Simulation summary

HfTi$_2$N$_3$ (P-3m1, #164), neutral N vacancy (V$_{N}$) (next to 3 Hf and 3 Ti), simulation box of 24 atoms; GGA-PBEsol; average nearest-neighbor outward relaxation at the defect site: 0.040 Å; greatest distance moved by any host atom: 0.068 Å
GaAl4Sb5 (Imm2), neutral Sb-on-Al antisite (site 1 of 2), 30-atom cell; HSE06@PBE; calculated largest energy gap near the Fermi level: 0.695 eV; calculated energy gap between occupied and unoccupied states: 0.622 eV; vs experiment: Al0.8Ga0.2Sb (alloy, F-43m): band gap 1.49 eV (300 K, cast ingot, p-type 8.6e17 to 2.8e18 cm-3, optical)
In$_5$GaSe$_5$S (Cm, #8), two-dimensional crystal, 1-layer; PBE+D3(BJ) (remark: doubtful); EA: 4.24 eV
RbInTe$_2$(101) surface (I4/mcm, #140), 8.5 Å thick layer; PET-OMAD-S (machine-learned potential); surface formation energy: 0.32 J/m2